* barium difluoride (space group P63/mmc): HSE06 net magnetization 0.00 μB/atom
* Cr3GaO6 (space group R3): PBE net magnetization 0.30 μB/atom
* Al2CaP2 (space group R-3m): r2SCAN net magnetization 0.00 μB/atom
* AuLaO3 (space group Ama2): r2SCAN net magnetization 0.00 μB/atom